Simulation summary

amorphous InGaZnO_x (In/Ga/Zn molar ratio 1/3/2), Ga atom (bonded to 4 O; to 5 O without the defect; 2.50 Å from the defect) at interstitial H (charge -1; as H on metal; nearest metals Zn at 1.7 Å, Zn at 2.1 Å, Ga at 2.5 Å, In at 3.2 Å and Zn at 3.4 Å) / r²SCAN (remark: not checked against measurements; a learned potential made the glass; usually not the lowest form at this charge; without the cell's charged background, about 0.2 eV higher per unit of positive charge; with the core hole its sign may differ) / initial-state Ga 1s core-level binding energy shift relative to the Ga average in the defect-free film 0.16 eV / ΔEB(Ga 1s, initial state) with respect to the same site in the defect-free cell 0.06 eV
amorphous InGaZnO_x (In/Ga/Zn molar ratio 1/1/4), Ga atom (bonded to 4 O; 3.77 Å from the defect) at interstitial H (charge +1; as a hydroxyl; nearest metals Zn at 2.5 Å, Zn at 2.5 Å, In at 2.6 Å, Zn at 2.7 Å and In at 2.7 Å) / r²SCAN (remark: not checked against measurements; a learned potential made the glass; includes a lasting rearrangement of the glass; without the cell's charged background, about 0.2 eV higher per unit of positive charge; with the core hole its sign may differ) / initial-state Ga 1s core-level binding energy shift relative to the Ga average in the defect-free film -0.15 eV / ΔEB(Ga 1s, initial state) with respect to the same site in the defect-free cell 0.05 eV
amorphous InGaZnO4 of low density (5.53 g/cm³), Ga atom (bonded to 4 O; 3.69 Å from the defect) at an O vacancy holding one H (charge +1; as H on metal; the missing O was bonded to 3 In and 1 Zn; nearest metals In at 1.8 Å, In at 2.5 Å, In at 2.8 Å, In at 2.9 Å and Zn at 3.0 Å) / r²SCAN (remark: not checked against measurements; a learned potential made the glass; without the cell's charged background, about 0.2 eV higher per unit of positive charge; with the core hole its sign may differ) / initial-state Ga 1s core-level binding energy shift relative to the Ga average in the defect-free film 0.02 eV / ΔEB(Ga 1s, initial state) with respect to the same site in the defect-free cell 0.13 eV
In-Ga-O in the amorphous phase (In:Ga at. ratio 1:2), Ga atom (bonded to 4 O; 3.09 Å from the defect) at interstitial H (charge -1; as H on metal; nearest metals In at 1.8 Å, Ga at 2.1 Å, Ga at 3.1 Å, Ga at 3.4 Å and Ga at 3.7 Å) / r²SCAN (remark: not checked against measurements; a learned potential made the glass; usually not the lowest form at this charge; without the cell's charged background, about 0.2 eV higher per unit of positive charge; with the core hole its sign may differ) / initial-state Ga 1s core-level binding energy shift relative to the Ga average in the defect-free film -0.05 eV / ΔEB(Ga 1s, initial state) with respect to the same site in the defect-free cell -0.12 eV
Ga-Zn-O in the amorphous phase (Ga:Zn at. ratio 5:1), Ga atom (bonded to 4 O; 2.39 Å from the defect) at an O vacancy (charge +2; the missing O was bonded to 3 Ga and 1 Zn; nearest metals Ga at 1.9 Å, Zn at 2.4 Å, Ga at 2.4 Å, Ga at 2.5 Å and Ga at 3.2 Å) / r²SCAN (remark: not checked against measurements; a learned potential made the glass; without the cell's charged background, about 0.2 eV higher per unit of positive charge; with the core hole its sign may differ) / initial-state Ga 1s core-level binding energy shift relative to the Ga average in the defect-free film 0.43 eV / ΔEB(Ga 1s, initial state) with respect to the same site in the defect-free cell 0.08 eV
In-Ga-O in the amorphous phase (In:Ga at. ratio 1:1), Ga atom (bonded to 4 O; 2.70 Å from the defect) at an O vacancy (charge +2; the missing O was bonded to 1 In and 2 Ga; nearest metals In at 2.1 Å, Ga at 2.2 Å, Ga at 2.3 Å, Ga at 2.7 Å and Ga at 3.2 Å) / r²SCAN (remark: not checked against measurements; a learned potential made the glass; includes a lasting rearrangement of the glass; without the cell's charged background, about 0.2 eV higher per unit of positive charge; with the core hole its sign may differ) / initial-state Ga 1s core-level binding energy shift relative to the Ga average in the defect-free film -0.08 eV / ΔEB(Ga 1s, initial state) with respect to the same site in the defect-free cell -0.10 eV
amorphous In-Ga oxide (In:Ga = 2:1), Ga atom (bonded to 5 O; 3.30 Å from the defect) at an O vacancy (charge 0; the missing O was bonded to 2 In and 1 Ga; nearest metals In at 1.7 Å, In at 1.7 Å, Ga at 2.6 Å, Ga at 3.1 Å and Ga at 3.3 Å) / r²SCAN (remark: not checked against measurements; a learned potential made the glass; it may ionize in a larger cell; with the core hole its sign may differ) / initial-state Ga 1s core-level binding energy shift relative to the Ga average in the defect-free film -0.08 eV / ΔEB(Ga 1s, initial state) with respect to the same site in the defect-free cell -0.07 eV
amorphous InGaZnO_x (In/Ga/Zn molar ratio 2/2/1), Ga atom (bonded to 4 O and 1 H; to 4 O without the defect; 1.91 Å from the defect) at interstitial H (charge -1; as H on metal; nearest metals In at 1.8 Å, Ga at 1.9 Å, Zn at 3.3 Å, In at 3.4 Å and In at 3.4 Å) / r²SCAN (remark: not checked against measurements; a learned potential made the glass; usually not the lowest form at this charge; includes a lasting rearrangement of the glass; without the cell's charged background, about 0.2 eV higher per unit of positive charge; with the core hole its sign may differ) / initial-state Ga 1s core-level binding energy shift relative to the Ga average in the defect-free film 0.02 eV / ΔEB(Ga 1s, initial state) with respect to the same site in the defect-free cell 0.09 eV